r2SCAN gives Pt3Te2 (C2/c) a DOS(EF) (with SOC) of 0.41 per eV per atom.

r2SCAN gives TlLa2FeO6 (P21/c) a mean atomic spin moment of iron including its induced spin density of 4.91 μ_B.

r2SCAN+U gives monoclinic Li2Co(SO4)2 a main component Vzz of the EFG tensor at Li of -0.067 ×10²¹ V/m², a (Vxx − Vyy)/Vzz at the Li site of 0.41, an absolute value of eQV_zz/h at the lithium nucleus of 0.065 MHz, a position of the highest-frequency peak in the lithium NQR spectrum of 0.033 MHz, a main component Vzz of the EFG tensor at Co of 8.73 ×10²¹ V/m² and a (Vxx − Vyy)/Vzz at the Co site of 0.75.

r2SCAN shifted to the HSE06 gap predicts that zinc bichromate (P21) has a refractive index n for 589 nm light polarised at 42° to the c axis of 2.05, an index of refraction for b-polarized light (589 nm) of 2.09 and a n (λ = 589 nm, E at 27° to a) of 2.10.

r2SCAN gives AgIn4Sn (Fddd) a CIE 1976 lightness of 94, a color coordinate a* of 0.00, a b* coordinate in CIELAB colour space of 0.00 and a colour coordinate C* (CIELAB) of 0.00.

r2SCAN+rVV10 gives Ag3ZrTe4 (P-43m) a volume per atom of 31.7 Å3/atom.

r2SCAN predicts that UFe3B2 (P6/mmm) has a B 2p orbital occupancy per atom of 2.5 and a barycentre of the filled part of the B 2p band referenced to the Fermi energy of -3.89 eV.

r2SCAN+rVV10 predicts that BaZnOTe (Cmcm) has an absolute value of eQV_zz/h at the zinc nucleus of 5.69 MHz, a position of the highest-frequency peak in the zinc NQR spectrum of 1.59 MHz, a main component Vzz of the EFG tensor at O of 7.06 ×10²¹ V/m², a (Vxx − Vyy)/Vzz at the O site of 0.12, an absolute value of eQV_zz/h at the oxygen nucleus of 4.37 MHz and a position of the highest-frequency peak in the oxygen NQR spectrum of 1.31 MHz.

r2SCAN gives YPtGe (Pnma) a calculated band gap in the presence of spin-orbit coupling of 0.00 eV.

r2SCAN gives Sr3Pd2As4 (C2/m) a mean atoms-in-molecules (AIM) charge on Sr of 1.44 e, a mean atoms-in-molecules (AIM) charge on Pd of -0.64 e and a mean atoms-in-molecules (AIM) charge on As of -0.76 e.

r2SCAN+U gives Li2CoSnO4 (C2) a ΔEf of -1.90 eV atom⁻¹.

r2SCAN predicts that Ca4Pd2Al3 (C2/m) has a Pd 4d orbital occupancy per atom of 9.5, a barycentre of the filled part of the Pd 4d band referenced to the Fermi energy of -3.68 eV, an Al 3p orbital occupancy per atom of 2.7 and a barycentre of the filled part of the Al 3p band referenced to the Fermi energy of -2.26 eV.